{"formula": "NiGe(001) surface", "sg": "P4/nmm", "case": "14.4 Å film", "xc": "HSE06 hybrid DFT", "remark": "doubtful: it includes the strain energy of another functional's geometry", "surface energy per unit area [J m⁻²]": 1.5}
{"formula": "BaPt₂Al₂(100) surface", "sg": "P4/nmm", "case": "6.6 Å film", "xc": "rev-vdW-DF2", "workfunction [eV]": 3.6}
{"formula": "Li₃LaAs₂(10-10) surface", "sg": "P-3m1", "case": "18.7 Å film", "xc": "vdW-DF2", "CBM depth below vacuum [eV]": 3.9}
{"formula": "Hf3Ti2C5", "sg": "Immm", "xc": "r2SCAN meta-GGA", "V/N [Å³/atom]": 12}
{"formula": "V₈Cr(100) surface", "sg": "I4/mmm", "case": "4.4 Å film", "xc": "GGA-PBEsol", "calculated energy band gap [eV]": 0.0}
{"formula": "ScPd₅Zn₄(101) surface", "sg": "P4/mmm", "case": "9.3 Å film", "xc": "DFT-LDA", "remark": "doubtful: it includes the strain energy of another functional's geometry", "surface energy per unit area [J m⁻²]": 2.0}
{"formula": "Ba₃LaS₄", "sg": "P2/c", "xc": "vdW-DF3-opt1", "electronic density of states near the Fermi level (within about 0.4 eV) [states/eV per atom]": 0.299}
{"formula": "ordered Pb₂CdSe₁.₅Te₁.₅", "sg": "Cm", "case": "gallium on the lead site (Ga_Pb) (site 2 of 4), 1 in 12", "xc": "HSE06 hybrid DFT", "calculated HOMO-LUMO gap [eV]": 0.000}
{"formula": "Ti₈Ir₂Ga(110) surface", "sg": "C2/m", "case": "8.2 Å film", "xc": "r2SCAN meta-GGA", "surface energy per unit area [J m⁻²]": 2.1}
{"formula": "La₆RhCo₂", "sg": "P-31m", "xc": "r²SCAN+rVV10", "electronic density of states near the Fermi level (within about 0.2 eV) [states/eV per atom]": 0.948}
{"formula": "ordered Zr₀.₂Ti₀.₈Fe", "sg": "P4/mmm", "xc": "GGA-PBEsol", "lowest Γ-point phonon frequency excluding acoustic modes (imaginary reported as negative) [cm-1]": 65.98}
{"formula": "V3Cr4", "sg": "R-3", "case": "Ta substituting for V, 1 in 12", "xc": "PET-OMat-S (machine-learned potential)", "substitution energy E_sub [eV]": 0.5}
{"formula": "Ta₂WN₃", "sg": "P-6m2", "case": "neutral vacant nitrogen site (Va_N) (next to 6 Ta), 24-atom cell", "xc": "MS-PBEl", "electronic density of states near the Fermi level (within about 0.4 eV) [states/eV per atom]": 0.339}
{"formula": "LaIrCu", "sg": "C2/m", "xc": "BLYP", "electronic density of states near the Fermi level (within about 0.4 eV) [states/eV per atom]": 0.546}
{"formula": "BeCdO₂(110) surface", "sg": "I-42d", "case": "9.8 Å film", "xc": "HSE03", "ionisation energy [eV]": 6.6}
{"formula": "CsInBr3", "sg": "P-1", "case": "(010) surface, 15.0 Å film", "xc": "GGA-PBEsol", "surface energy per unit area [J m⁻²]": 0.1}
{"formula": "B₅P₂AsSb₂", "sg": "Imm2", "xc": "GGA-PBEsol", "polycrystalline longitudinal sound velocity [km/s]": 7.535, "transverse acoustic velocity v_T in polycrystalline form [km/s]": 4.774, "Debye temperature from elastic constants [K]": 644.6}
{"formula": "TaPd₁₄Cu", "sg": "P4/mmm", "xc": "r²SCAN+rVV10", "electronic density of states near the Fermi level (within about 0.4 eV) [states/eV per atom]": 0.954}
{"formula": "TiAl₂", "sg": "P2/m", "xc": "WC", "electronic density of states near the Fermi level (within about 0.4 eV) [states/eV per atom]": 0.484}
{"formula": "SrMnRhGe2", "sg": "I-4m2", "xc": "HSE06 hybrid DFT", "electronic density of states near the Fermi level (within about 0.2 eV) [states/eV per atom]": 0.377, "spin polarization around the Fermi energy [%]": 26.72, "maximum local spin moment [μ_B]": 3.859}
{"formula": "ordered VSnS₁.₅Se₂.₅", "sg": "Cm", "xc": "HSE06+D3(BJ)", "magnetic moment [μB per atom]": 0.2}
{"formula": "TaFeGe", "sg": "P6₃mc", "case": "niobium on the tantalum site (Nb_Ta), 1 in 12", "xc": "PET-OMat-S (machine-learned potential)", "substitution energy E_sub [eV]": -0.1}
{"formula": "YRhAl₄Ge₂", "sg": "R-3m", "case": "cobalt on the rhodium site (Co_Rh), 1 in 4", "xc": "r2SCAN meta-GGA", "a-axis lattice constant [Å]": 4.084, "c [Å]": 31.46, "average nearest-neighbor distance at the 8-coordinate dopant site [Å]": 2.422, "volume change per atom [%]": -1.009}
{"formula": "UAgCu4", "sg": "F-43m", "case": "In substituting for Ag, 12.5% In", "xc": "GGA-PBEsol", "remark": "not the ground state", "electronic density of states near the Fermi level (within about 0.4 eV) [states/eV per atom]": 1.372, "spin polarization around the Fermi energy [%]": 71.95, "net spin magnetic moment per cell [μ_B]": 12.82, "maximum local spin moment [μ_B]": 1.650}